Simulation summary

CaMgF4 (021) surface (space group Cmc2_1, #36) by r2SCAN+rVV10 → γ_surf 0.8 J m⁻²
BiSiTe3 (space group P-31m, #162) by r2SCAN+rVV10 → bulk modulus 23 GPa
Sc2CuSe (space group Cmcm, #63) by r2SCAN, harmonic → r2SCAN frequency of the lowest optical mode at Γ (negative values denote imaginary frequencies) 75 1/cm, highest Γ-point phonon frequency without LO-TO splitting (r2SCAN) 255 1/cm, ω_min at cell-doubling q-points (r2SCAN, negative if imaginary) 35 1/cm, r2SCAN imaginary soft-mode frequency (most negative value, 0 if none) 0 1/cm, maximum phonon energy ħω_max (r²SCAN) 256 1/cm, average phonon frequency ⟨ω⟩ calculated with r2SCAN 163 1/cm
Ag5Zn4Al (space group P4/mmm, #123) by r2SCAN → atomic volume 16 Å3/atom
Gd3CuO6 (space group P-1, #2) by HSE06 → maximum phonon frequency ω_max at Γ (HSE06, no NAC) 642 1/cm, maximum IR mode intensity calculated with HSE06 1520 km/mol per formula unit, total IR intensity per unit volume (HSE06) 55.48 km/mol per Å³, HSE06 IR intensity ratio I_max/ΣI 20 %, frequency ω of the mode with the highest IR intensity at the HSE06 level 318 1/cm
Zr5Sn3N (space group P6_3/mcm, #193) by Eliashberg theory (on r2SCAN's linear response, with PBEsol's spin-orbit correction) → r2SCAN λ⟨ω²⟩ with spin-orbit correction where applied 195 meV², ω_log (r2SCAN, with any SOC correction) 16.0 meV
YHfZr2N4 (space group R3m) by a learned potential, at 300 K with vibrations, on a structure that the potential relaxed and DFT didn't → volume at room temperature from a machine-learned potential including vibrational effects 12.40 Å3/atom
Tl2Te2O5 (space group P21/c) by Meep, on r2SCAN+rVV10 with the gap of HSE06 → flat-lens zone efficiency η under 532 nm illumination 52.7 %